Simulation summary

GaN, Al_Ga–Nᵢ center, lowest-energy configuration for each charge state by HSE06 (remark: it may have changed its form; not checked against measurements) → ΔE_form (+2% biaxial strain, (001) plane, q = 0) -411 meV